First-principles data

Task: estimate the DFT-r2SCAN result for GePt2Rb2 (Immm).
Answer: incompressibility 47 GPa

Task: estimate the DFT-r2SCAN result for YTiN2 (R-3m).
Answer: incompressibility 221 GPa

Q: What does r²SCAN+rVV10 give for Cs2AgTaTe4 (P-1)?
A: The incompressibility is 17 GPa.

Task: estimate the r²SCAN+rVV10 result for MgMoOs2 (Fm-3m).
Answer: incompressibility 270 GPa

Q: What does DFT-r2SCAN give for Ba4O24Rb2Sb2Sn7 (P-1)?
A: The incompressibility is 85 GPa.

Q: What does r²SCAN+U give for Be2Fe2GeSiO8 (R3)?
A: The incompressibility is 149 GPa.

Task: estimate the r²SCAN+rVV10 result for Ba6PdPt2 (P-3m1).
Answer: incompressibility 15 GPa

Q: What does DFT-r2SCAN give for BFO3Si (R3)?
A: The incompressibility is 20 GPa.

Q: What does r²SCAN+rVV10 give for AgZn2InSe4 (I-4)?
A: The incompressibility is 61 GPa.

Task: estimate the DFT-r2SCAN result for V3Ni2SiO (Fd-3m).
Answer: incompressibility 202 GPa

Task: estimate the r²SCAN+rVV10 result for NaSe2Ta (P6_3/mmc).
Answer: incompressibility 75 GPa

Q: What does DFT-r2SCAN give for Ba3Sc2IrO9 (P-3m1)?
A: The incompressibility is 139 GPa.